{"compound": "PbMn4Ba2Ge3", "space_group": "Amm2", "method": "PBEsol", "remark": "without LO-TO splitting", "maximum zone-center phonon frequency (no LO-TO splitting) [1/cm]": 283}
{"compound": "ScPt2Zn", "space_group": "I4/mmm", "system": "-2.25% uniaxial strain along [100]", "method": "MACE-MPA-0 (machine-learned potential)", "remark": "without LO-TO splitting", "maximum zone-center phonon frequency (no LO-TO splitting) [1/cm]": 253}
{"compound": "CsAlSe3", "space_group": "Cc", "system": "-0.8% biaxial strain in the (001) plane", "method": "B3LYP", "remark": "without LO-TO splitting", "maximum zone-center phonon frequency (no LO-TO splitting) [1/cm]": 392}
{"compound": "YbK2Cl4", "space_group": "I4/mmm", "method": "PBEsol", "remark": "without LO-TO splitting", "maximum zone-center phonon frequency (no LO-TO splitting) [1/cm]": 268}